| Crystal | Symmetry | Case | Theory | Remark | Result |
|---|---|---|---|---|---|
| amorphous SiO2 with 4.1 OH per nm² | - | band of the Hf-N stretch of N bonded to two C and Hf (mixed with the rock of CH3 bonded to C; 2 modes per cell) at the reacting site after the step O-H* + O-Hf(NEtMe)3* → (O)2Hf(NEtMe)2* + HNEtMe (earlier: Hf(NEtMe)4 binds at O-H and loses NEtMe as HNEtMe), 1.5 nm² cell | r2SCAN+rVV10 | such values missed their lab check in r2SCAN+rVV10; one small patch, and a learned potential made the glass; the product may have lower forms | ν̃_harm of the band's lowest-wavenumber component 577 cm-1; harmonic frequency ω of the band's highest-frequency mode 587 cm-1; harmonic vibrational frequency for an electric field normal to the surface 577 cm-1; ν̃_harm for in-plane polarised light 585 cm-1 |
| bare W(110) surface | - | 1,3-dimethylimidazol-2-ylidene adsorbed, 1.13 nm² supercell, gas pressure 10 Pa | transition-state theory on r2SCAN+rVV10 | - | log10 θ_eq of the intact molecule at 250 °C, neglecting reactions 0.0 |
| gas-phase reaction V(iBu)Cl3 → VCl3 + iBu | - | - | ωB97M(2)//PBE0-D3(BJ) | - | enthalpy of bond dissociation at 298 K 196.7 kJ mol⁻¹ |
| Pt | #225 | substitutional In on the Pt site at the maximum of the generalized stacking fault energy (GSFE) curve for 1/6[11-2] slip on the (111) plane | r2SCAN | not checked against measurements | segregation energy at the site closest to the fault plane (negative = bound) -0.118 eV; Δγ per 1% of sites (dilute random solution estimate) -7.2 mJ/m² |
| gas-phase dissociative electron attachment e⁻ + Sn(OMe)4 → Sn(OMe)3⁻ + OCH3 | - | - | PBE0-D3(BJ)//ωB97X-D3(BJ) | not checked against measurements | E_th (thermochemical, 0 K) -0.13 eV |
| gaseous MoO2I | - | name: iododioxomolybdenum | ωB97X-D3(BJ) | - | distance from central Mo to ligand O 1.670 Å; R_Mo–I 2.580 Å; I–Mo–O valence angle 118 °; bond angle ∠(O–Mo–O) 112 ° |
| gas-phase EI fragmentation IrO2F + e⁻ → [IrO2]⁺ + F + 2e⁻ | - | - | r2SCAN-D4//ωB97X-D3(BJ) | not checked against measurements | E_th (thermochemical, 0 K) 14.82 eV |
| monoclinic HfO2 | #14 | Mg_Hf, charge 0, atom: Hf with 6 O at 2.04 to 2.20 Å, 3.7 Å from the defect | PBEsol ΔSCF on r2SCAN geometries | such values missed their lab check, which had only other elements; the frozen core may make Hf's shifts 10 to 20% too large | Hf 4f core-level shift (CLS) referenced to the ideal bulk crystal 0.10 eV |
| m-HfO2(001) with TiN(111) top and bottom electrodes | - | O atom (bonded to 2 Hf at 1.99 to 2.00 Å and 1 Ti at 2.04 Å; 2.1 Å into the monoclinic HfO2(001) from the electrode's outer plane) in a stack | LAK ΔSCF on r2SCAN geometries | atoms' shifts narrowly missed their lab check; one small model of the interface; the shift's zero is unsure by a few tenths of an eV | O 1s BE shift (reference: mean peak position in monoclinic HfO2(001), 3–5.5 Å from the metal) -0.54 eV |
| an O vacancy in a stack of amorphous SiO2 between TiN(001) electrodes with 1.7 more O per nm² | - | 1.9 Å from the electrode's outer plane at interface 2, at a site bonded to 1 Si + 1 Ti, 8.6×10¹³ per cm² | r2SCAN | one site in one model | defect-to-electrode electron transfer (Bader charge analysis) 0.16; minimum distance across the vacancy between its Si and Ti neighbors 2.78 Å |
| gas-phase dissociation InMe2(OPh) → InMe2 + OPh | - | - | PBE0-D3(BJ)//ωB97X-D3(BJ) | not checked against measurements | 0 K bond dissociation energy 2.75 eV |
| gaseous [ZnCl2]2 | - | name: zinc dichloride dimer | r2SCAN-D4//ωB97X-D3(BJ) | this method's mean absolute error is over its lab check's limit | IE_v 10.29 eV |